Calculated properties

vacancy-compensated Sc-doped Pca2₁ Hf0.5Zr0.5O2, Sc on 6.25% of cation sites and vacancies on 1.56% of O sites, (001) epitaxial film, -2% biaxial strain, alloy modeled by one Hf15Zr15Sc2O63 SQS | r2SCAN+rVV10 | mean Bader net atomic charge on scandium: 2.11 e | mean Bader net atomic charge on hafnium: 2.72 e | mean Bader net atomic charge on zirconium: 2.68 e | mean Bader net atomic charge on oxygen: -1.35 e
polar orthorhombic (Pca21) ZrO2 with Sc on 6.25% of the cation sites and compensating vacancies on 1.56% of the O sites, (001) film at 0% biaxial strain, one quasi-random Zr30Sc2O63 cell | r2SCAN+rVV10 | mean Bader net atomic charge on scandium: 2.12 e | mean Bader net atomic charge on zirconium: 2.69 e | mean Bader net atomic charge on oxygen: -1.35 e
vacancy-compensated Sc-doped Pca2₁ Hf0.5Zr0.5O2, Sc on 12.5% of cation sites and vacancies on 3.12% of O sites, (001) epitaxial film, 0% biaxial strain, alloy modeled by one Hf14Zr14Sc4O62 SQS | r2SCAN+rVV10 | mean Bader net atomic charge on scandium: 2.12 e | mean Bader net atomic charge on hafnium: 2.72 e | mean Bader net atomic charge on zirconium: 2.68 e | mean Bader net atomic charge on oxygen: -1.36 e
monoclinic (P21/c) ZrO2 with Sc on 12.5% of the cation sites and Nb on 12.5% of the cation sites, stress-free, one quasi-random Zr24Sc4Nb4O64 cell | r2SCAN+rVV10 | mean Bader net atomic charge on scandium: 2.12 e | mean Bader net atomic charge on zirconium: 2.68 e | mean Bader net atomic charge on niobium: 2.88 e | mean Bader net atomic charge on oxygen: -1.32 e
P21/c monoclinic phase of Hf0.5Zr0.5O2 with Sc dopants at 12.5% of cation sites and charge-neutralizing O vacancies at 3.12% of sites, zero pressure, one Hf14Zr14Sc4O62 SQS | r2SCAN+rVV10 | mean Bader net atomic charge on scandium: 2.11 e | mean Bader net atomic charge on hafnium: 2.71 e | mean Bader net atomic charge on zirconium: 2.68 e | mean Bader net atomic charge on oxygen: -1.35 e
HfO2, tetragonal, S.G. P42/nmc, cation sites 6.25% Sc and 6.25% Ta, zero pressure, one Hf28Sc2Ta2O64 SQS | r2SCAN+rVV10 | mean Bader net atomic charge on scandium: 2.13 e | mean Bader net atomic charge on hafnium: 2.74 e | mean Bader net atomic charge on tantalum: 3.03 e | mean Bader net atomic charge on oxygen: -1.36 e
polar orthorhombic (Pca21) HfO2 with Sc on 6.25% of the cation sites and Nb on 6.25% of the cation sites, zero pressure, one Hf28Sc2Nb2O64 SQS | r2SCAN+rVV10 | mean Bader net atomic charge on scandium: 2.13 e | mean Bader net atomic charge on hafnium: 2.73 e | mean Bader net atomic charge on niobium: 2.88 e | mean Bader net atomic charge on oxygen: -1.35 e
tetragonal (P42/nmc) ZrO2 with Sc on 3.12% of the cation sites and Nb on 3.12% of the cation sites, stress-free, one quasi-random Zr30ScNbO64 cell | r2SCAN+rVV10 | mean Bader net atomic charge on scandium: 2.14 e | mean Bader net atomic charge on zirconium: 2.70 e | mean Bader net atomic charge on niobium: 2.84 e | mean Bader net atomic charge on oxygen: -1.34 e
polar orthorhombic (Pca21) HfO2 with Sc on 12.5% of the cation sites and Ta on 12.5% of the cation sites, zero pressure, one Hf24Sc4Ta4O64 SQS | r2SCAN+rVV10 | mean Bader net atomic charge on scandium: 2.13 e | mean Bader net atomic charge on hafnium: 2.73 e | mean Bader net atomic charge on tantalum: 3.04 e | mean Bader net atomic charge on oxygen: -1.35 e
P21/c monoclinic phase of HfO2 with Sc dopants at 6.25% of cation sites and charge-neutralizing O vacancies at 1.56% of sites, εxx = εyy = +3% referred to the polar phase's (111) plane, this phase's own lowest-energy orientation, one SQS realization, Hf30Sc2O63 | r2SCAN+rVV10 | mean Bader net atomic charge on scandium: 2.11 e | mean Bader net atomic charge on hafnium: 2.72 e | mean Bader net atomic charge on oxygen: -1.36 e
monoclinic (P21/c) HfO2 with Sc on 12.5% of the cation sites and compensating vacancies on 3.12% of the O sites, clamped to the polar phase's (001) plane at -2% biaxial strain, in its own lowest orientation, one quasi-random Hf28Sc4O62 cell | r2SCAN+rVV10 | mean Bader net atomic charge on scandium: 2.10 e | mean Bader net atomic charge on hafnium: 2.71 e | mean Bader net atomic charge on oxygen: -1.36 e